Simulation summary

At the r2SCAN level, Pd at the Sn position in cassiterite (tin(IV) oxide) (lowest formation energy configuration for each q) (remark: the supercell may bias an open shell's anisotropy; not checked against measurements) shows a lowest eigenvalue of the elastic dipole tensor in charge state -1, with the Fermi level at the VBM (positive for lattice expansion) of -1.3 eV, an elastic dipole P<sub>mid</sub> (intermediate eigenvalue, positive for outward expansion of the crystal), charge -1, E<sub>F</sub> = VBM of -1.0 eV and a highest elastic dipole principal value for the defect with charge -1, Fermi level at the top of the valence band (expansion positive) of 5.4 eV. According to r2SCAN, the complex formed by P at the N position and Mn at the Ga position in wurtzite gallium mononitride (lowest formation energy configuration for each q) (remark: not checked against measurements) has an algebraically smallest eigenvalue of P<sub>ij</sub>, the elastic dipole tensor, in the 0 charge state (positive if the crystal expands) of 10.0 eV, an intermediate principal elastic dipole component, charge 0 (sign convention: positive = expansive) of 20.9 eV and a largest eigenvalue of the defect force-dipole tensor at charge 0 (positive when the defect expands the lattice) of 20.9 eV. According to HSE06, the complex formed by an O vacancy and F at the O position in rhombohedral lanthanum aluminium oxide (#167) (most stable configuration on the diffusion path) (remark: rough, as the host's stress is far from linear; the pair may not be bound; a rival form or path lies close; not checked against measurements) has a lowest eigenvalue of the elastic dipole tensor in charge state +3, with the Fermi level at the VBM (positive for lattice expansion) of 0.1 eV, an elastic dipole P<sub>mid</sub> (intermediate eigenvalue, positive for outward expansion of the crystal), charge +3, E<sub>F</sub> = VBM of 2.0 eV and a highest elastic dipole principal value for the defect with charge +3, Fermi level at the top of the valence band (expansion positive) of 5.0 eV. According to DD-r2SCAN, the complex formed by a K interstitial and Zr at the Si position in low quartz (silicon(IV) oxide) (lowest formation energy configuration for each q) (remark: depends on the cell's size; not checked against measurements) has a lowest eigenvalue of the elastic dipole tensor in charge state +1, with the Fermi level at the VBM (positive for lattice expansion) of 3.8 eV, an elastic dipole P<sub>mid</sub> (intermediate eigenvalue, positive for outward expansion of the crystal), charge +1, E<sub>F</sub> = VBM of 10.6 eV and a highest elastic dipole principal value for the defect with charge +1, Fermi level at the top of the valence band (expansion positive) of 19.3 eV.